DFT results

Compound; Symmetry; System; Functional; Remark; Result
ScTiZr6Cu4; I4mm; under biaxial strain of -2.4% in the (001) plane; DFT-LDA; -; N(E) within ~0.4 eV of E_F 0.762 states/eV per atom
Y2ScRh3Ni6; C2/m; -; optB86b-vdW; -; "N(E) within ~0.4 eV of E_F 1.116 states/eV per atom; spin polarization around the Fermi energy -19.20 %; largest on-site spin moment 0.369 μB"
Ga2NAs; Pmc21; -; r2SCAN meta-GGA; -; N(E) within ~0.4 eV of E_F 0.040 states/eV per atom
YNi2Ge2; Fmmm; -; GGA-PBEsol; -; "N(E) within ~0.4 eV of E_F 0.689 states/eV per atom; maximum zone-centre vibrational frequency of the computational cell 270.8 1/cm"
LaNiGe3; I4mm; -; LAK; doubtful; N(E) within ~0.4 eV of E_F 0.243 states/eV per atom
Fe6BSi2; P-62m; -; HISS; -; "N(E) within ~0.4 eV of E_F 0.250 states/eV per atom; spin polarization around the Fermi energy -16.63 %; largest on-site spin moment 2.796 μB"
Ta5Ti3C4; Cm; -; optB88-vdW; -; N(E) within ~0.4 eV of E_F 0.659 states/eV per atom
Ti2NbC2Si; P-6m2; -; HSE06 hybrid DFT; -; N(E) within ~0.4 eV of E_F 0.318 states/eV per atom
Pb2Ge7Si3; P3m1; -; HISS; -; N(E) within ~0.4 eV of E_F 0.081 states/eV per atom
BaPtSn3; I4mm; -; r²SCAN+SOC; -; N(E) within ~0.4 eV of E_F 0.321 states/eV per atom
Ti4Nb4SeS3; I4mm; -; r²SCAN+SOC; -; N(E) within ~0.4 eV of E_F 0.585 states/eV per atom
MgCdSc8Zr2; I4/mmm; under biaxial strain of +1.6% in the (110) plane; r2SCAN meta-GGA; -; "N(E) within ~0.4 eV of E_F 1.353 states/eV per atom; E_strained − E_unstrained 4.967 meV per atom; mean in-plane stress σ_∥ (positive = tensile) 2.007 GPa"
V5Cr; Cmmm; -; HSEsol; doubtful: it relaxed to a cell whose proportions differ from the given one's by over 8%; N(E) within ~0.4 eV of E_F 0.754 states/eV per atom
CdTe5; P2/m; -; r2SCAN meta-GGA; -; "N(E) within ~0.4 eV of E_F 0.413 states/eV per atom; maximum zone-centre vibrational frequency of the computational cell 131.6 1/cm"
TaNbCo6Al4; I4/mmm; (001)-plane biaxial strain: -2.25%, cell clamped out of plane; r2SCAN meta-GGA; -; "N(E) within ~0.4 eV of E_F 0.444 states/eV per atom; E_strained − E_unstrained 19.97 meV per atom; mean in-plane stress σ_∥ (positive = tensile) -12.28 GPa"
AlGa3Sb2Bi2; Fmm2; -; MS0; -; "N(E) within ~0.4 eV of E_F 0.053 states/eV per atom; ΔH_mix relative to Ga2SbBi (P-4m2) and Al2SbBi (P-4m2) 6.646 meV per atom"